Calculated properties

| Crystal | Space group | Theory | Atomic volume [Å³/atom] |
|---|---|---|---|
| Ti5K2N7 | R-3m | DFT-r2SCAN | 11.4 |
| Ag9Cu3V4O16 | P1 | DFT-r2SCAN | 13.7 |
| HoZnPO | R-3m | r2SCAN+rVV10 | 16.0 |
| Sr8Cu4NO32As7 | Pm | DFT-PBEsol | 14.9 |